1. ZnGa2SiP4 [I-42m]: HSE06 hybrid DFT theoretical energy gap 2.2 eV
2. BaGe3O4 [P-62c]: HSE06 hybrid DFT theoretical energy gap 3.1 eV